* HPbSe in P2₁/c: r2SCAN+rVV10 shifted to the HSE06 gap direct absorption coefficient at 589 nm 6.8 per μm
* TlIrTeO6 in Imma: r2SCAN shifted to the HSE06 gap direct absorption coefficient at 589 nm 36 per μm, η_max of an ideal 0.5 μm thick solar cell (direct transitions only) 27.9 %
* Cl₆CsMgNi in C2: r2SCAN+U+rVV10 shifted to the HSE06 gap direct absorption coefficient at 589 nm 11 per μm
* Ca₂GeSe₃ in Immm: r2SCAN+rVV10 shifted to the HSE06 gap direct absorption coefficient at 589 nm 16 per μm
* CuC₆N₂H₄SCl in Ima2: r2SCAN+rVV10 shifted to the HSE06 gap direct absorption coefficient at 589 nm 14 per μm
* CaGeIrO₅ in C2/c: r2SCAN shifted to the HSE06 gap direct absorption coefficient at 589 nm 53 per μm
* Ag₂F₇Si in C2/c: r2SCAN+rVV10 shifted to the HSE06 gap direct absorption coefficient at 589 nm 15 per μm
* CsGeH in P2₁/m: r2SCAN+rVV10 shifted to the HSE06 gap direct absorption coefficient at 589 nm 19 per μm